Calculated properties

a mean-field microkinetic model on r2SCAN+rVV10//rev-vdW-DF2 (worse than guessing on published processes) predicts that thermal ALD of CuAl on Al/Cu-terminated η2-CuAl(001) (axes b < c < a) from Cu(P(CH3)3)(acac), then AlH(CH3)2 (doses: 10 Pa for 2 s then 100 Pa for 10 s, with 5 s purges, acac: acetylacetonate) (remark: this model missed its lab check; growth from the precursor alone may be false; the model has no sink for the precursor's carbon, so any that stays limits growth; saturation is unsure, as dense layers rebuild the surface; the cycles deposit an excess of the co-reactant's metal, off the film's composition, with solid Al2O3 favoured; the co-reactant alone keeps depositing its own metal) has a net Al gain per ALD cycle at a substrate temperature of 300 °C of 26000 atoms/nm², a net Cu gain per ALD cycle at a substrate temperature of 300 °C of 2.3 atoms/nm², a net Al gain per ALD cycle at a substrate temperature of 400 °C of 580000 atoms/nm² and a net Cu gain per ALD cycle at a substrate temperature of 400 °C of 3.3 atoms/nm².
a mean-field microkinetic model on r2SCAN+rVV10//rev-vdW-DF2 (worse than guessing on published processes) gives thermal ALD of Ni2Al3 on Al-terminated Ni2Al3(10-11) from Ni(CH2CHCH2)Cp, then AlCl3, then H2 (doses: 10 Pa for 2 s then 100 Pa for 10 s then 100 Pa for 10 s, with 5 s purges) (remark: this model missed its lab check; growth from the precursor alone may be false; the model has no sink for the precursor's carbon, so any that stays limits growth; no growth of Ni2Al3, with solid Al4C3 favoured; that may be false, as this functional puts deposition too far uphill) a net Al gain per ALD cycle at a substrate temperature of 100 °C of 0.00 atoms/nm² and a net Ni gain per ALD cycle at a substrate temperature of 100 °C of 0.00 atoms/nm².
a mean-field microkinetic model on RPBE//rev-vdW-DF2 (worse than guessing on published processes) gives thermal ALD of CuAl2 on Al/Cu-terminated θ-CuAl2(101) from [Cu(iPr-amd)]2, then AlCl3, then H2 (doses: 10 Pa for 2 s then 100 Pa for 10 s then 100 Pa for 10 s, with 5 s purges, iPr-amd: N,N'-diisopropylacetamidinate) (remark: this model missed its lab check; growth from the precursor alone may be false; the precursor already loosens a ligand as it lands; the model has no sink for the precursor's carbon, so any that stays limits growth; saturation is unsure, as dense layers rebuild the surface; self-limited growth, off the film's composition; growth that counts as self-limited may still rise with the dose) a net Al gain per ALD cycle at a substrate temperature of 400 °C of 0.00 atoms/nm² and a net Cu gain per ALD cycle at a substrate temperature of 400 °C of 0.50 atoms/nm².
a mean-field microkinetic model on RPBE//rev-vdW-DF2 (worse than guessing on published processes) predicts that thermal ALD of NiAl on its own Al-terminated (100) face with the Ni(iPr2AMD)2 half-cycle followed by the Al(CH3)3 half-cycle (doses: 10 Pa for 2 s then 100 Pa for 10 s, with 5 s purges, iPr-amd: N,N'-diisopropylacetamidinate) (remark: this model missed its lab check; the model has no sink for the precursor's carbon, so any that stays limits growth; no growth of NiAl; that may be false, as this functional puts deposition too far uphill) has a net Al gain per ALD cycle at a substrate temperature of 100 °C of 0.00 atoms/nm² and a net Ni gain per ALD cycle at a substrate temperature of 100 °C of 0.00 atoms/nm².